Computed values

[rev-vdW-DF2] dissociation of adsorbed Mo(NH2)F into adsorbed Mo(NH2) and F on Mo/N-terminated β-Mo2N(001) (remark: the program warned about an electronic state): transition-state Mo–F bond length for the bond being broken = 3.29 Å, magnitude of the imaginary vibrational wavenumber at the saddle point, slab kept rigid = 18 cm-1, net Bader charge of the adsorbate at the transition state = -0.75 e, ZPE correction to the forward barrier = -0.02 eV
[rev-vdW-DF2] decomposition of adsorbed MoF2 to adsorbed MoF and adsorbed F on the silicon-terminated (10-11) face of hexagonal MoSi2 (remark: the saddle has no imaginary mode on a rigid slab; the surface itself rearranges; the saddle is mainly another motion than the bond's breaking): transition-state Mo–F bond length for the bond being broken = 3.37 Å, net Bader charge of the adsorbate at the transition state = -0.72 e, ZPE correction to the forward barrier = -0.01 eV
[rev-vdW-DF2] the reaction MoO2F2* + B* → MoO2F* + BF* on Mo(110) precovered with 23.2 B per nm², 1.12 nm² cell: transition-state Mo–F bond length for the bond being broken = 2.00 Å, d(F–B) at the transition state for the incipient bond = 1.98 Å, magnitude of the imaginary vibrational wavenumber at the saddle point, slab kept rigid = 168 cm-1, net Bader charge of the adsorbate at the transition state = -0.14 e, ZPE correction to the forward barrier = -0.04 eV